[r2SCAN on HSE06 geometries] 4H-SiC (P63mc), interstitial C, 4H polytype, charge -1, spin 1/2, about Cs symmetry, nucleus: C with 4 Si at 1.85 to 1.89 Å, 2.8 Å from the atom with the most spin, mean of 2 alike: net spin on the atom (in its Voronoi cell) = 0.019 electrons
[PBEsol on HSE06 geometries] β-Si₃N₄, Pt atom occupying a Si lattice site (Pt_Si), charge +1, spin 1/2, about Cs symmetry, nucleus: Pt with 4 N at 1.84 to 2.00 Å, part of the defect and with the most spin: net spin on the atom (in its Voronoi cell) = 0.354 electrons
[DD-PBE0 on HSE06 geometries] zinc-blende Si₀.₅Ge₀.₅, H–P complex (Hᵢ–P_Si), an ordered alloy, charge +1, spin 1/2, about C3v symmetry, nucleus: Si with 4 Ge at 2.36 to 2.40 Å, 2.36 Å from the atom with the most spin, mean of 3 alike (remark: this charge is never the stable one): net spin on the atom (in its Voronoi cell) = 0.019 electrons
[HSE06 hybrid DFT] zircon-type HfSiO₄, Si monovacancy (V_Si), charge -2, spin 1, about C2 symmetry, nucleus: Hf with 8 O at 1.98 to 2.42 Å, 2.13 Å from the atom with the most spin, mean of 2 alike (remark: this charge is never the stable one): net spin on the atom (in its Voronoi cell) = -0.006 electrons, net d spin on the atom (in its PAW sphere) = -0.007 electrons
[PBEsol on HSE06 geometries] anatase TiO2 (I41/amd), Cu on Ti's site, charge +1, spin 2, about Cs symmetry, nucleus: Ti with 6 O at 1.84 to 2.28 Å, 3.32 Å from the atom with the most spin (remark: a lower, rearranged state exists): net spin on the atom (in its Voronoi cell) = -0.035 electrons
[DD-PBE0 on HSE06 geometries] monoclinic HfO₂ (P2₁/c, no. 14), Ta atom occupying a Hf lattice site (Ta_Hf), charge -1, spin 1, about C1 symmetry, nucleus: Hf with 7 O at 2.06 to 2.25 Å, 3.39 Å from the atom with the most spin: net spin on the atom (in its Voronoi cell) = 0.015 electrons
[r2SCAN on HSE06 geometries] Si, substitutional Mg (Mg_Si), charge 0, spin 1, about C3v symmetry, nucleus: Si with 4 Si at 2.35 to 2.36 Å, 5.81 Å from the atom with the most spin, mean of 6 alike: net spin on the atom (in its Voronoi cell) = 0.016 electrons
[DD-PBE0 on HSE06 geometries] monoclinic InGaZnO₄ (P2/m, no. 10), Si–N complex (Si_Ga–N_O), Ga and Zn ordered in rows, charge +1, spin 1/2, on the O site with 2 Ga and 2 Zn at a mean 2.03 Å, about C1 symmetry, nucleus: Si with 3 O at 1.64 to 1.69 Å and 1 N at 1.76 Å, part of the defect, 1.76 Å from the atom with the most spin: net spin on the atom (in its Voronoi cell) = -0.004 electrons
[HSE06 hybrid DFT] monoclinic ZrO2 (P21/c), C on O's site next to a vacancy of O, charge -1, spin 1/2, on the O site with 4 Zr at a mean 2.21 Å and the O site with 3 Zr at a mean 2.09 Å, about C1 symmetry, nucleus: Zr with 6 O at 2.04 to 2.28 Å, with the most spin: net spin on the atom (in its Voronoi cell) = 0.336 electrons, net s spin on the atom (in its PAW sphere) = 0.031 electrons, net p spin on the atom (in its PAW sphere) = 0.008 electrons, net d spin on the atom (in its PAW sphere) = 0.136 electrons, net f spin on the atom (in its PAW sphere) = 0.001 electrons
[PBEsol on HSE06 geometries] corundum (Al₂O₃), vacancy–Cl complex (V_Al–Cl_O), charge +1, spin 1/2, about C1 symmetry, nucleus: Al with 6 O at 1.80 to 1.98 Å, 1.92 Å from the atom with the most spin (remark: the ground state is unsure): net spin on the atom (in its Voronoi cell) = -0.002 electrons
[PBEsol on HSE06 geometries] GaP, Ga monovacancy (V_Ga), charge 0, spin 3/2, about Td symmetry, nucleus: Ga with 4 P at 2.36 Å, 7.16 Å from the atom with the most spin, mean of 4 alike: net spin on the atom (in its Voronoi cell) = 0.000 electrons
[DD-PBE0 on HSE06 geometries] low quartz (SiO₂), interstitial Pt atom (Ptᵢ), charge -1, spin 1/2, about C1 symmetry, nucleus: Si with 4 O at 1.66 to 1.86 Å and 1 Pt at 2.20 Å, 2.2 Å from the atom with the most spin (remark: this charge is never the stable one): net spin on the atom (in its Voronoi cell) = 0.062 electrons
[DD-PBE0 on HSE06 geometries] Si2N2O (Cmc21), C on N's site next to interstitial H, charge -1, spin 1/2, about C1 symmetry, nucleus: Si with 1 O at 1.64 Å, 2 N at 1.73 to 1.74 Å and 1 C at 1.78 Å, 2.44 Å from the atom with the most spin (remark: this charge is never the stable one): net spin on the atom (in its Voronoi cell) = 0.024 electrons
[DD-PBE0 on HSE06 geometries] β-Ga₂O₃ (C2/m, no. 12), Cr atom occupying a Ga lattice site (Cr_Ga), charge 0, spin 3/2, on the Ga site with 6 O at a mean 2.00 Å, about Cs symmetry, nucleus: Cr with 6 O at 1.96 to 2.04 Å, part of the defect and with the most spin: net spin on the atom (in its Voronoi cell) = 2.859 electrons